{"formula": "LaPt2Si2", "sg": "#129", "xc": "ab initio molecular dynamics (r2SCAN, at a learned potential's melting point)", "remark": "with its light atoms made heavier", "atom-averaged self-diffusivity of the melt at the predicted melting point from first-principles molecular dynamics [10⁻⁵ cm²/s]": 2.4}